Compound; Case; Method; Remark; Result
In on Si's site near the interface of amorphous SiO2 on amorphous InGaZnO4 (model 2); 0.3 Å into the amorphous SiO2 from interface 1, at a site bonded to 4 O; HISS; "one site in one model; shallow levels aren't counted; includes a wider rearrangement of the stack"; "stable charge with the Fermi level at the VBM of amorphous InGaZnO4 1 e; stable charge with the Fermi level at the CBM of amorphous InGaZnO4 -1 e"
O vacancy with added N near the amorphous Al2O3/amorphous InGaZnO4 interface; a-InGaZnO4 side of interface 2, d = 2.5 Å; r²SCAN; "one site in one model; shallow levels aren't counted; the defect moves or rebonds away from this site; includes a wider rearrangement of the stack; a more oxidized form may be more stable"; stable charge with the Fermi level at the VBM of amorphous InGaZnO4 5 e